{"compound": "alpha-quartz silica", "space_group": "P3_221", "system": "vacancy–H complex (V(Si)–H(i)), total magnetic moment 0 μB for q = -1 and 1 μB for q = -2", "method": "HISS", "remark": "a lower electronic state was found; one charge is never the lowest (negative U); one vibration describes it poorly; such barriers missed their lab check, and real ones can be far lower", "classical barrier to electron trapping by the defect in charge state -1, from configuration-coordinate curves [eV]": 0.17}
{"compound": "Si2N2O", "space_group": "Cmc21", "system": "Sb on Si's site, net spin 1 μB at charge -2 and 0 μB at charge -3, in a metastable form at charge -3", "method": "HISS", "remark": "one charge is never the lowest (negative U); the same atoms are lower as another defect; such barriers missed their lab check, and real ones can be far lower", "classical barrier to electron trapping by the defect in charge state -2, from configuration-coordinate curves [eV]": 0.01, "Marcus barrier height for electron trapping at the defect with charge -2 [eV]": 0.00}
{"compound": "ordered Hf0.5Zr0.5O2", "space_group": "Pc", "system": "Au-on-Hf substitution (Au(Hf)), total magnetic moment 0 μB for q = +1 and 1 μB for q = 0", "method": "HISS", "remark": "from an extrapolated curve; such barriers missed their lab check, and real ones can be far lower", "classical barrier to electron trapping by the defect in charge state +1, from configuration-coordinate curves [eV]": 1.80}
{"compound": "β-silicon nitride", "system": "C–H complex (C(N)–H(i)), at the N site with 3 Si neighbors (average distance 1.74 Å), spin moment 1 μB in the -1 charge state and 0 μB in the -2 charge state, with the -2 charge state in a metastable structure", "method": "r²SCAN", "remark": "one charge is never the lowest (negative U); the pair isn't bound at some charges; such barriers missed their lab check, and real ones can be far lower", "classical barrier to electron trapping by the defect in charge state -1, from configuration-coordinate curves [eV]": 0.33}
{"compound": "monoclinic hafnium oxide", "system": "Si–W complex (Si(Hf)–W(Hf)), overall spin moment 1 μB when the defect charge is +1, 2 μB when it is 0, metastable arrangement when it is 0", "method": "r²SCAN", "remark": "such barriers missed their lab check, and real ones can be far lower", "classical barrier to electron trapping by the defect in charge state +1, from configuration-coordinate curves [eV]": 0.05, "Marcus barrier height for electron trapping at the defect with charge +1 [eV]": 0.05}
{"compound": "corundum (alumina)", "system": "W-on-Al substitution (W(Al)), total magnetic moment 1 μB for q = +2 and 2 μB for q = +1", "method": "HISS", "remark": "the carrier changes its orbital on the way; a lower state was found; from an extrapolated curve; such barriers missed their lab check, and real ones can be far lower", "classical hole capture barrier at charge +1 from the configuration coordinate diagram [eV]": 1.10}
{"compound": "cubic diamond (carbon)", "system": "B–H complex (B(C)–H(i)), total magnetic moment 1 μB for q = -1 and 0 μB for q = -2", "method": "HSE", "remark": "the pair isn't bound at some charges; such barriers missed their lab check, and real ones can be far lower", "classical barrier to electron trapping by the defect in charge state -1, from configuration-coordinate curves [eV]": 0.02, "Marcus barrier height for electron trapping at the defect with charge -1 [eV]": 0.02}
{"compound": "IGZO", "space_group": "P2/m", "system": "Li–N complex (Li(Zn)–N(O)), cation-ordered cell, O site with 2 Ga + 2 Zn neighbours and average bond length 2.03 Å, M = 1 μB at charge -1, M = 0 μB at charge -2", "method": "HISS", "remark": "the pair isn't bound at some charges; such barriers missed their lab check, and real ones can be far lower", "classical barrier to electron trapping by the defect in charge state -1, from configuration-coordinate curves [eV]": 0.19, "Marcus barrier height for electron trapping at the defect with charge -1 [eV]": 0.19, "classical hole capture barrier at charge -2 from the configuration coordinate diagram [eV]": 0.92, "ΔEb for h⁺ capture (Marcus), initial charge state -2 [eV]": 0.70}
{"compound": "wurtzite aluminum nitride", "system": "Mn-on-Al substitution (Mn(Al)), total magnetic moment 4 μB for q = 0 and 5 μB for q = -1", "method": "HSE", "remark": "from an extrapolated curve; such barriers missed their lab check, and real ones can be far lower", "classical hole capture barrier at charge -1 from the configuration coordinate diagram [eV]": 0.71}
{"compound": "bixbyite yttrium oxide", "system": "Cu-on-Y substitution (Cu(Y)), at the Y site with 6 O neighbors (average distance 2.28 Å), spin moment 1 μB in the +1 charge state and 2 μB in the 0 charge state, with the 0 charge state in a metastable structure", "method": "HSE", "remark": "the host also self-traps holes; such barriers missed their lab check, and real ones can be far lower", "classical hole capture barrier at charge 0 from the configuration coordinate diagram [eV]": 0.00, "ΔEb for h⁺ capture (Marcus), initial charge state 0 [eV]": 0.01}
{"compound": "cubic indium oxide", "system": "Hf–vacancy complex (Hf(In)–V(O)), In site with 6 O ligands, mean bond length 2.19 Å, net spin moment 1 μB when the charge is +2 and 0 μB when it is +1", "method": "HSE", "remark": "the pair isn't bound at some charges; from an extrapolated curve; such barriers missed their lab check, and real ones can be far lower", "classical barrier to electron trapping by the defect in charge state +2, from configuration-coordinate curves [eV]": 0.05, "Marcus barrier height for electron trapping at the defect with charge +2 [eV]": 0.07}
{"compound": "zinc-blende gallium phosphide", "space_group": "F-43m", "system": "Ta-on-Ga substitution (Ta(Ga)), total magnetic moment 0 μB for q = +2 and 1 μB for q = +1", "method": "HISS", "remark": "such barriers missed their lab check, and real ones can be far lower", "classical hole capture barrier at charge +1 from the configuration coordinate diagram [eV]": 0.05, "ΔEb for h⁺ capture (Marcus), initial charge state +1 [eV]": 0.05}
{"compound": "zinc-blende gallium arsenide", "space_group": "F-43m", "system": "O-on-As substitution (O(As)), total magnetic moment 1 μB for q = 0 and 0 μB for q = -1", "method": "r²SCAN", "remark": "one charge is never the lowest (negative U); one vibration describes it poorly; such barriers missed their lab check, and real ones can be far lower", "classical barrier to electron trapping by the defect in charge state 0, from configuration-coordinate curves [eV]": 0.16}
{"compound": "zinc-blende cadmium telluride", "space_group": "F-43m", "system": "Re-on-Cd substitution (Re(Cd)), overall spin moment 4 μB when the defect charge is +1, 5 μB when it is 0, metastable arrangement when it is +1", "method": "r²SCAN", "remark": "from an extrapolated curve; such barriers missed their lab check, and real ones can be far lower", "classical hole capture barrier at charge 0 from the configuration coordinate diagram [eV]": 0.13}
{"compound": "alpha-gallium nitride", "system": "F–Mn complex (F(N)–Mn(Ga)), total magnetic moment 4 μB for q = +2 and 5 μB for q = +1", "method": "HISS", "remark": "from an extrapolated curve; such barriers missed their lab check, and real ones can be far lower", "classical hole capture barrier at charge +1 from the configuration coordinate diagram [eV]": 0.00}
{"compound": "anatase TiO2", "space_group": "I41/amd", "system": "vanadium (V, which isn't a vacancy) on Ti's site, net spin 1 μB at charge 0 and 2 μB at charge -1", "method": "r²SCAN", "remark": "the host also self-traps holes; from an extrapolated curve; such barriers missed their lab check, and real ones can be far lower", "classical hole capture barrier at charge -1 from the configuration coordinate diagram [eV]": 1.52, "ΔEb for h⁺ capture (Marcus), initial charge state -1 [eV]": 1.40}